Simulation summary

We ran r²SCAN on orthorhombic Al2CuPd2MgY3 (space group Amm2) and found that its unscreened Drude plasma frequency ħω_p is 4.03 eV, its lowest unscreened intraband plasma energy over electric-field directions is 3.09 eV, its first (lowest) plasmon energy is 12.98 eV, its LSPR quality factor −ε′/ε″ (λ = 633 nm) is 0.14, its solar-weighted absorptance of an optically thick sample is 39 % and its VLT (10 nm film) is 27 %. We ran r²SCAN on tetragonal Ir2NbTa (space group P4/mmm) and found that its electronic density of states at the Fermi level N(EF) is 0.71 per eV per atom.